crystal, space group, functional, remark, result
Ti4NiSi, P4/mcc, r²SCAN, -, theoretical band gap Eg 0.00 eV
Ac2H2SeS, P-3m1, r²SCAN, -, avg. Bader vol. (Ac) 23.6 Å3; avg. Bader vol. (H) 9.4 Å3; avg. Bader vol. (Se) 32.6 Å3; avg. Bader vol. (S) 28.6 Å3
CsAmNb2O7, "Pmc21, no. 26", r²SCAN, -, magnetic moment per atom 0.55 μ_B/atom
Ge3Te4, "R-3m, no. 166", r2SCAN+rVV10, "metallic, and in good metals electrons carry most of the heat", Wiedemann–Franz estimate of the electron thermal conductivity in r2SCAN at 300 K 10 W/mK; ratio of bulk modulus to shear modulus 5.67; compressional wave velocity 2.71 km/s; vt 1.02 km/s; average speed of sound 1.16 km/s; ΘD 115 K; minimum lattice thermal conductivity 0.29 W/mK
MgAg3In, "P21/c, no. 14", r²SCAN, -, Ag 4d PDOS per atom integrated over occupied states 9.8; barycentre of the filled part of the Ag 4d band referenced to the Fermi energy -5.18 eV; In 5s PDOS per atom integrated over occupied states 1.5; barycentre of the filled part of the In 5s band referenced to the Fermi energy -5.84 eV; In 5p PDOS per atom integrated over occupied states 2.9; barycentre of the filled part of the In 5p band referenced to the Fermi energy -3.06 eV
Ca2YW2O8(AsO4), I41/a, r²SCAN, -, elastic stiffness C11 187 GPa; elastic stiffness C12 104 GPa; elastic stiffness C13 68.5 GPa; elastic stiffness C33 159 GPa; elastic stiffness C44 31.8 GPa; elastic stiffness C66 69.3 GPa
Sc4MgRh3, "P4/mmm, no. 123", r²SCAN, -, magnitude of the Mg quadrupole coupling constant 0.767 MHz; highest nuclear quadrupole resonance frequency of magnesium 0.230 MHz
C17H14F3N3O2S, P-1, r2SCAN+rVV10, -, C 2p PDOS per atom integrated over occupied states 2.7; barycentre of the filled part of the C 2p band referenced to the valence band edge Ev -4.86 eV; H 1s PDOS per atom integrated over occupied states 0.7; barycentre of the filled part of the H 1s band referenced to the valence band edge Ev -5.86 eV; O 2p PDOS per atom integrated over occupied states 4.8; barycentre of the filled part of the O 2p band referenced to the valence band edge Ev -3.56 eV